Calculated properties

PBE+U run on RbNaFeO2 (C2/c) finished: computed E_g sampled on the k-grid (possibly larger than the full-zone gap, set to 0 when less than 0.1 eV) = 1.71 eV
DFT (PBE) run on AlIr₅Mn₂B₂ (P4/mbm) finished: computed E_g sampled on the k-grid (possibly larger than the full-zone gap, set to 0 when less than 0.1 eV) = 0.00 eV
DFT (PBE) run on Mg17Ho2Co4 (I-42m) (remark: 4f levels left out) finished: computed E_g sampled on the k-grid (possibly larger than the full-zone gap, set to 0 when less than 0.1 eV) = 0.00 eV
PBE+U run on HfMn₃Cs₂F₁₂ (R3̄m) finished: computed E_g sampled on the k-grid (possibly larger than the full-zone gap, set to 0 when less than 0.1 eV) = 2.99 eV
r2SCAN meta-GGA run on VNa₂TeO₆ (R3) finished: computed E_g sampled on the k-grid (possibly larger than the full-zone gap, set to 0 when less than 0.1 eV) = 0.92 eV
PBE+U run on Pb3NiTa2O9 (Cm) finished: computed E_g sampled on the k-grid (possibly larger than the full-zone gap, set to 0 when less than 0.1 eV) = 2.80 eV
r2SCAN meta-GGA run on CrSr₂BaO₅ (I4/mcm) finished: computed E_g sampled on the k-grid (possibly larger than the full-zone gap, set to 0 when less than 0.1 eV) = 1.22 eV
PBE+U run on RbCu2CoO3 (Pnma) finished: computed E_g sampled on the k-grid (possibly larger than the full-zone gap, set to 0 when less than 0.1 eV) = 0.91 eV
PBE+U run on CrCuAgO₃ (Pnna) finished: computed E_g sampled on the k-grid (possibly larger than the full-zone gap, set to 0 when less than 0.1 eV) = 0.00 eV
DFT (PBE) run on SmMn2BSi (Cmcm) (remark: 4f levels left out) finished: computed E_g sampled on the k-grid (possibly larger than the full-zone gap, set to 0 when less than 0.1 eV) = 0.00 eV
r2SCAN meta-GGA run on Cr₂Sc₂O₇ (I4₁/amd) finished: computed E_g sampled on the k-grid (possibly larger than the full-zone gap, set to 0 when less than 0.1 eV) = 0.00 eV
DFT (PBE) run on In₂Ni₉Er (P4/mbm) (remark: 4f levels left out) finished: computed E_g sampled on the k-grid (possibly larger than the full-zone gap, set to 0 when less than 0.1 eV) = 0.00 eV
PBE+U run on KTbCo2F8 (I422) (remark: 4f levels left out) finished: computed E_g sampled on the k-grid (possibly larger than the full-zone gap, set to 0 when less than 0.1 eV) = 3.31 eV
PBE+U run on Co₉EuMg₂ (P6₃/mmc) finished: computed E_g sampled on the k-grid (possibly larger than the full-zone gap, set to 0 when less than 0.1 eV) = 0.00 eV
r2SCAN meta-GGA run on NaSbCrO₄ (P4₃22) finished: computed E_g sampled on the k-grid (possibly larger than the full-zone gap, set to 0 when less than 0.1 eV) = 0.34 eV
DFT (PBE) run on Ca2MnGe3 (Pnnm) finished: computed E_g sampled on the k-grid (possibly larger than the full-zone gap, set to 0 when less than 0.1 eV) = 0.00 eV
DFT (PBE) run on Tl₆Ni₃Ba (Cmcm) finished: computed E_g sampled on the k-grid (possibly larger than the full-zone gap, set to 0 when less than 0.1 eV) = 0.00 eV
DFT (PBE) run on Ir₇Cr₄Ge₆ (Im3̄m) finished: computed E_g sampled on the k-grid (possibly larger than the full-zone gap, set to 0 when less than 0.1 eV) = 0.00 eV
DFT (PBE) run on ErCo9Si4 (I4/mcm) (remark: 4f levels left out) finished: computed E_g sampled on the k-grid (possibly larger than the full-zone gap, set to 0 when less than 0.1 eV) = 0.00 eV
PBE+U run on NiFeSr₃O₆ (R3̄c) finished: computed E_g sampled on the k-grid (possibly larger than the full-zone gap, set to 0 when less than 0.1 eV) = 0.00 eV
r2SCAN meta-GGA run on Ni₃MnK₄F₁₂ (R3̄m) finished: computed E_g sampled on the k-grid (possibly larger than the full-zone gap, set to 0 when less than 0.1 eV) = 2.63 eV
PBE+U run on EuLa2Te4 (I-42d) finished: computed E_g sampled on the k-grid (possibly larger than the full-zone gap, set to 0 when less than 0.1 eV) = 1.21 eV
r2SCAN meta-GGA run on FeCr₃Zn₂O₈ (C2/m) finished: computed E_g sampled on the k-grid (possibly larger than the full-zone gap, set to 0 when less than 0.1 eV) = 1.14 eV
r2SCAN meta-GGA run on PbCo₂Re₆O₁₈ (R3̄m) finished: computed E_g sampled on the k-grid (possibly larger than the full-zone gap, set to 0 when less than 0.1 eV) = 0.00 eV